Calculations on CaHf2Pt2 in I4/mmm, tetragonal with MS-B86bl yield a formation energy of -0.89 eV/atom.
Calculations on ordered GaP0.6As0.4 in I-4m2, tetragonal with r2SCAN meta-GGA (remark: without LO-TO splitting) yield a highest zone-center phonon frequency of 380 cm-1.
Calculations on Si4GeC3 in P-43m, cubic with r2SCAN meta-GGA yield a volume of 12.7 Å³/atom.
Calculations on TiPt2S3Se3 in P3m1, trigonal with rev-vdW-DF2 (remark: doubtful: it includes the strain energy of another functional's geometry) yield a formation energy of -0.69 eV/atom.
In the lab, B2O3 (amorphous) shows an optical gap of 7.2 eV. Calculations on β-B2O3 in Cmc21 with r2SCANh yield a calculated band gap of 10.33 eV.
With HSE12, we obtain for W2GaC in P63/mmc, hexagonal a volume of 13.1 Å³/atom.
Calculations on LiHfIrSi in F-43m, cubic with DFT-LDA yield a bulk modulus of 188 GPa.
Calculations on ordered Ba0.8Sr0.2Te in I4/mmm, tetragonal with PET-OMat-S (machine-learned potential) yield an elastic constant C44 of 11.36 GPa, a Poisson's ratio (Hill average) of 0.255, a longitudinal speed of sound in a polycrystal of 3.219 km/s, a transverse speed of sound in a polycrystal of 1.846 km/s and an elastic Debye temperature of 173.8 K.
Calculations on Zn2Sn in Fm-3m, cubic with PET-MAD-S 1.6 (machine-learned potential) (remark: without LO-TO splitting) yield a highest zone-center phonon frequency of 136 cm-1.
Calculations on Zr4NiRu in I422, tetragonal with r2SCAN meta-GGA (remark: without LO-TO splitting) yield a highest zone-center phonon frequency of 206 cm-1.
Calculations on Ti3MoRu2 in Cmmm with PET-OMat-S (machine-learned potential) yield a formation energy of -0.52 eV/atom.
Calculations on CCl2F2 in Fdd2 (at 6 GPa) with DD-r2SCANH yield a calculated smallest direct gap of 9.447 eV.
Measurements on unstrained GaN (P63mc) find a band gap of 3.4 eV (bulk). With r2SCAN meta-GGA, we obtain for α-GaN (under +4.5% shear between [1-100] and [11-20]) a calculated smallest direct gap of 2.202 eV.
Calculations on Y3Ni2O6 in I4/mmm, tetragonal with DFT (PBEsol) yield a density of states within about 0.4 eV of the Fermi level of 0.319 states/eV per atom.
With HSE03, we obtain for Ta2TiAlN2 in P4/nmm, tetragonal a volume of 12.4 Å³/atom.
Calculations on CdSb2 in P-3m1 with PET-MAD-S 1.6 (machine-learned potential) yield a shear modulus (Hill average) of 19.29 GPa, a Young's modulus (Hill average) of 50.25 GPa, an elastic constant C11 of 74.96 GPa, an elastic constant C12 of 24.56 GPa, an elastic constant C13 of 32.72 GPa and an elastic constant C33 of 54.05 GPa.